Computed values

formula  symmetry  case  method  result
MgCdS2  Pmmn  (010) surface, 13.2 Å film  WC  E_vac − E_CBM 4.12 eV
MgLa2N2  I4/mmm  Fe substituting for Mg, 1 in 5  r²SCAN  unit-cell parameter a 3.782 Å; unit-cell parameter c 13.33 Å; average bond length at the dopant site (2 nearest neighbors) 1.889 Å; relative change in volume per atom -2.215 %